Calculated properties

MgZn₅S₅Se (space group No. 156), fixed CdZn₅S₅Se cell by MVS -> calculated band gap 2.81 eV
Pb₂SbAsO₄I₂ (space group No. 38) by GW (G₀W₀@HSE06) -> calculated band gap 3.01 eV
InGa₂AlSb₄ (space group No. 82) by DD-RSH-CAM -> calculated band gap 0.85 eV
Ti2WB2 (space group P4/mbm) by HISS+SOC -> calculated band gap 0.00 eV